Calculations on Hf3Ti (Imm2) with DFT-r2SCAN yield an EFG tensor eigenvalue Vzz for Ti of 1.91 ×10²¹ V/m², an EFG asymmetry parameter η at the Ti site of 0.70, an unsigned quadrupole coupling constant (QCC) of Ti of 11.4 MHz and a highest ν_NQR(Ti) of 2.32 MHz. With DFT-r2SCAN, we obtain for MnPd2O6 (Pnnm) an EFG tensor eigenvalue Vzz for Mn of 2.59 ×10²¹ V/m², an EFG asymmetry parameter η at the Mn site of 0.31, an unsigned quadrupole coupling constant (QCC) of Mn of 20.7 MHz and a highest ν_NQR(Mn) of 6.08 MHz. With DFT-r2SCAN, we obtain for LaMn10Si2 (C2) an EFG tensor eigenvalue Vzz for La of 5.19 ×10²¹ V/m², an EFG asymmetry parameter η at the La site of 0.62, an unsigned quadrupole coupling constant (QCC) of La of 25.9 MHz, a highest ν_NQR(La) of 5.32 MHz, an EFG tensor eigenvalue Vzz for Si of -2.24 ×10²¹ V/m² and an EFG asymmetry parameter η at the Si site of 0.94. Calculations on AsP3Sc8Te3 (R-3m) with DFT-r2SCAN yield an EFG tensor eigenvalue Vzz for As of 0.44 ×10²¹ V/m², an EFG asymmetry parameter η at the As site of 0.00, an unsigned quadrupole coupling constant (QCC) of As of 3.32 MHz, a highest ν_NQR(As) of 1.66 MHz, an EFG tensor eigenvalue Vzz for P of 0.50 ×10²¹ V/m² and an EFG asymmetry parameter η at the P site of 0.33. Calculations on IrLa2Pd3Sb4 (P-4m2) with DFT-r2SCAN yield an EFG tensor eigenvalue Vzz for La of -1.50 ×10²¹ V/m², an EFG asymmetry parameter η at the La site of 0.39, an unsigned quadrupole coupling constant (QCC) of La of 7.45 MHz and a highest ν_NQR(La) of 1.57 MHz. Calculations on Cs2CdI2Cl2 (I4/mmm) with r2SCAN+rVV10 yield an EFG tensor eigenvalue Vzz for Cs of 1.94 ×10²¹ V/m², an EFG asymmetry parameter η at the Cs site of 0.00, an unsigned quadrupole coupling constant (QCC) of Cs of 0.161 MHz, a highest ν_NQR(Cs) of 0.034 MHz, an EFG tensor eigenvalue Vzz for Cd of -5.73 ×10²¹ V/m² and an EFG asymmetry parameter η at the Cd site of 0.00. With r2SCAN+U, we obtain for Mn2FeSbO6 (P21/c) an EFG tensor eigenvalue Vzz for Sb of 2.22 ×10²¹ V/m², an EFG asymmetry parameter η at the Sb site of 0.50, an unsigned quadrupole coupling constant (QCC) of Sb of 29.2 MHz and a highest ν_NQR(Sb) of 8.39 MHz. With DFT-r2SCAN, we obtain for Ca2YZn2 (P4/mbm) an EFG tensor eigenvalue Vzz for Ca of -1.10 ×10²¹ V/m², an EFG asymmetry parameter η at the Ca site of 0.42, an unsigned quadrupole coupling constant (QCC) of Ca of 1.08 MHz, a highest ν_NQR(Ca) of 0.228 MHz, an EFG tensor eigenvalue Vzz for Y of 2.99 ×10²¹ V/m² and an EFG asymmetry parameter η at the Y site of 0.00. With r2SCAN+rVV10, we obtain for K12O3SI4 (Im-3m) an EFG tensor eigenvalue Vzz for O of -2.74 ×10²¹ V/m², an EFG asymmetry parameter η at the O site of 0.00, an unsigned quadrupole coupling constant (QCC) of O of 1.70 MHz, a highest ν_NQR(O) of 0.509 MHz, an EFG tensor eigenvalue Vzz for S of 0.00 ×10²¹ V/m² and an EFG tensor eigenvalue Vzz for I of -5.40 ×10²¹ V/m². Calculations on CsF6NbRb (P-31c) with DFT-r2SCAN yield an EFG tensor eigenvalue Vzz for Cs of 11.9 ×10²¹ V/m², an EFG asymmetry parameter η at the Cs site of 0.00, an unsigned quadrupole coupling constant (QCC) of Cs of 0.987 MHz, a highest ν_NQR(Cs) of 0.212 MHz, an EFG tensor eigenvalue Vzz for Rb of 4.17 ×10²¹ V/m² and an EFG asymmetry parameter η at the Rb site of 0.00. Calculations on alpha-tungsten diphosphide with DFT-r2SCAN yield an EFG tensor eigenvalue Vzz for W of 17.8 ×10²¹ V/m² and an EFG asymmetry parameter η at the W site of 0.31. With DFT-r2SCAN, we obtain for RuAl5 (P-62m) an EFG tensor eigenvalue Vzz for Ru of -0.44 ×10²¹ V/m², an EFG asymmetry parameter η at the Ru site of 0.00, an unsigned quadrupole coupling constant (QCC) of Ru of 4.89 MHz and a highest ν_NQR(Ru) of 1.47 MHz. With r2SCAN+rVV10, we obtain for C24H42As2Br2Pd (P-1) an EFG tensor eigenvalue Vzz for As of -13.4 ×10²¹ V/m², an EFG asymmetry parameter η at the As site of 0.13, an unsigned quadrupole coupling constant (QCC) of As of 101 MHz, a highest ν_NQR(As) of 50.6 MHz, an EFG tensor eigenvalue Vzz for Br of 40.1 ×10²¹ V/m² and an EFG asymmetry parameter η at the Br site of 0.12. Calculations on AgKO (I4/mmm) with DFT-r2SCAN yield an EFG tensor eigenvalue Vzz for O of -8.53 ×10²¹ V/m², an EFG asymmetry parameter η at the O site of 0.03, an unsigned quadrupole coupling constant (QCC) of O of 5.28 MHz and a highest ν_NQR(O) of 1.58 MHz. Calculations on Fe3Hf2Si (P63/mmc) with DFT-r2SCAN yield an EFG tensor eigenvalue Vzz for Hf of -5.46 ×10²¹ V/m², an EFG asymmetry parameter η at the Hf site of 0.00, an unsigned quadrupole coupling constant (QCC) of Hf of 445 MHz, a highest ν_NQR(Hf) of 95.3 MHz, an EFG tensor eigenvalue Vzz for Fe of -3.19 ×10²¹ V/m² and an EFG asymmetry parameter η at the Fe site of 0.52. Calculations on Ga2Pd3Sr3 (Cmcm) with DFT-r2SCAN yield an EFG tensor eigenvalue Vzz for Ga of 2.75 ×10²¹ V/m², an EFG asymmetry parameter η at the Ga site of 0.83, an unsigned quadrupole coupling constant (QCC) of Ga of 11.4 MHz and a highest ν_NQR(Ga) of 6.29 MHz.